r²SCAN gives tetragonal MgPt5Ag2 in I4/mmm a product of resistivity and electron mean free path along the least favourable axis of 29.8 ×10⁻¹⁶ Ω m².

r²SCAN gives Ca8In2Sn in C2/m a K_0 of 28 GPa.

r²SCAN predicts that trigonal La2Pd6Zn in P-3m1 has a volume of 18.9 A^3/atom.

r²SCAN gives triclinic FeV2S4 in P1 a formation energy relative to the convex hull of 22 meV atom⁻¹, a cohesive energy E_c of 4.72 eV per atom and a ρ of 4.09 g/cc.

r²SCAN predicts that orthorhombic Ba6In2Sn in Immm has a Sn 5s orbital occupancy per atom of 1.8, an occupied Sn 5s band center relative to the valence band maximum of -6.45 eV, a Sn 5p orbital occupancy per atom of 4.1 and an occupied Sn 5p band center relative to the valence band maximum of -1.06 eV.

r²SCAN gives rhombohedral NaGaO2 in R-3m an effective mass of holes in the a–b plane of 1.1 m₀ and a hole effective mass along [001] of 29 m₀.

r²SCAN predicts that tetragonal HfAu2 in I4/mmm has an imaginary part of the interband dielectric function at 0.5 eV of 27, an imaginary part of the interband dielectric function at 0.75 eV of 22, an imaginary part of the interband dielectric function at 1 eV of 23, an imaginary part of the interband dielectric function at 1.25 eV of 22, an imaginary part of the interband dielectric function at 1.5 eV of 19 and an imaginary part of the interband dielectric function at 2 eV of 14.

r²SCAN gives monoclinic Ba2Rh2Sn2N in C2/m a NN Rh–N separation of 1.86 Å, a NN Rh–Sn separation of 2.64 Å and a NN Ba–N separation of 2.97 Å.